First-principles data

formula  symmetry  system  functional  remark  result
MnP-type IrSi  Pnma  (110) surface, 5.6 Å film  LDA  doubtful: it includes the strain energy of another functional's geometry  surface energy σ 2.65 J/m2
cryolite (sodium hexafluoroaluminate)  -  point defect V_{F} (q = 0) (site 1 of 3), 40-site supercell  GGA-PBEsol  -  total magnetization of the cell 1 μ_B; maximum local spin moment 0.052 μ_B
V5MoMn4  P4/mmm  (110) surface, 8.1 Å film  r²SCAN  -  theoretical bandgap energy 0.00 eV
RbTlI2  R3m  Cd substituting for Tl, 1 in 7  r2SCAN+rVV10  -  total magnetization of the cell 1 μ_B; maximum local spin moment 0.521 μ_B
FeMnAs  No. 189  (10-10) slab, 10.7 Å thick film  HISS  -  total magnetic moment per atom 2.19 μB per atom
Mg4IrRhGe2  P-6m2  -  GGA-PBEsol  -  elastic constant C33 138.8 GPa; elastic constant C44 59.31 GPa; VRH Poisson's ratio 0.258; longitudinal sound speed in the polycrystalline material 5.306 km/s; transverse wave speed c_T in a polycrystalline solid 3.032 km/s; Debye temperature Θ_D from the average sound velocity 389.1 K
HgPbSSe  P2/m  -  GGA-PBEsol  -  density ρ 6.362 g cm⁻³; average nearest-neighbor distance 2.524 Å; cell length a 7.703 Å; b 4.475 Å; c-axis length 8.073 Å; conventional unit cell angle β 103.3 °
GaIrFe  No. 189  -  PBEsol+DMFT  -  largest screened d-shell local moment in the paramagnetic phase 2.464 μ_B; largest equal-time local magnetic moment of any d shell 2.722 μ_B
Al3ZnY4  No. 123  point defect Hf_{Y} (next to 4 Al and 4 Zn), 25% Hf substitution  r2SCAN+SOC  -  average DOS within approximately ±0.4 eV of the Fermi level 0.498 states/eV per atom
Ti3Ni2Si4  C2/m  Ag substituting for Ni, 1 in 8  GGA-PBEsol  -  average DOS within approximately ±0.4 eV of the Fermi level 0.513 states/eV per atom
VInCGe  No. 160  2D sheet, layer number N = 1  rev-vdW-DF2  -  energy of cleavage 0.51 J/m2
CoFe3Mn  No. 44  (110) slab, 4.0 Å thick film  mBEEF  doubtful  work function 4.75 eV
L12 PtAu3  Pm-3m  -  r²SCAN  -  bulk modulus B 180 GPa
ordered Mg0.5Hg0.5O  No. 166  point defect Cu_{Mg}, 1/13 substitution  LDA  doubtful: it includes the strain energy of another functional's geometry  substitution energy 5.33 eV
ZnCuAgY3Mg3  No. 174  point defect Ag_{Y} (q = 0), relative to the pure elements, supercell of 27 atoms  HSE06  doubtful: it includes the strain energy of another functional's geometry  defect formation enthalpy ΔH_f 1.17 eV
ferroelectric LiTaO3  R3c  Cd substituting for Li, 1 in 8  PET-OMat-S+D3(BJ) (machine-learned potential)  -  substitution energy 3.31 eV
MnAuZn2  I-4m2  (100) surface, 4.0 Å film  PBEsol+DMFT  -  theoretical bandgap energy 0.00 eV
Ga3Cd2ZnV  No. 12  -  r²SCAN  doubtful: the cell and its end members may not have kept one structure  mixing energy relative to VZn3Ga3 and VCd3Ga3 in the R-3m structure 13.45 meV atom⁻¹
SnCu2P2  No. 164  (10-11) slab, 8.8 Å thick film  SOGGA  -  average DOS within approximately ±0.2 eV of the Fermi level 0.444 states/eV per atom
Pt2PTe3  No. 164  -  HSE06  -  theoretical bandgap energy 0.00 eV
RuCoNiSi2  No. 51  -  optB88-vdW  -  average DOS within approximately ±0.4 eV of the Fermi level 0.606 states/eV per atom
VMo3S6Se2  No. 156  point defect S_{Se} (q = 0) (site 1 of 2), relative to the pure elements, supercell of 36 atoms  r2SCAN+D3(BJ)  -  defect formation enthalpy ΔH_f -0.53 eV
CaPt3Al2  P6/mmm  -  r²SCAN  -  cell length a 5.578 Å; c-axis length 3.922 Å
GaPd2Mn  No. 123  point defect Pd_{Ga} (q = 0), relative to the pure elements, supercell of 32 atoms  HSE06  doubtful: it includes the strain energy of another functional's geometry  defect formation enthalpy ΔH_f -0.24 eV
Si6CGe5  No. 21  point defect V_{Si} (q = 0) (next to 4 Ge), relative to the pure elements, supercell of 24 atoms  HSE06  doubtful: it includes the strain energy of another functional's geometry  defect formation enthalpy ΔH_f 2.86 eV
Cs2GeBr3Cl2I  No. 8  -  PET-OMat-S (machine-learned potential)  -  volume 38.4 Å3/atom
NbTiSb  No. 107  (100) slab, 7.0 Å thick film  r²SCAN  -  average nearest-neighbor distance 2.773 Å; distance between the top and bottom atomic planes of the slab 5.436 Å; minimum nearest-neighbour distance 2.730 Å
GdCsTe4  No. 125  (100) slab, 13.5 Å thick film  LDA+U  doubtful: it includes the strain energy of another functional's geometry  surface energy σ 0.46 J/m2
tin ditelluride (SnTe2)  No. 205  (110) slab, 5.3 Å thick film  GGA-PBEsol  -  electron affinity (EA) 3.93 eV
Nb2Ag2SeS5  No. 8  -  HSE06  doubtful: it includes the strain energy of another functional's geometry  ΔH_f -0.74 eV/atom
La2O  P4/mmm  -  r2SCAN+SOC  -  average DOS within approximately ±0.2 eV of the Fermi level 0.923 states/eV per atom; Fermi velocity averaged over the Fermi surface 4.146 10⁵ m/s
Au4TiMg  No. 123  (110) slab, 7.2 Å thick film  HSE06  doubtful: it includes the strain energy of another functional's geometry  surface energy σ 1.10 J/m2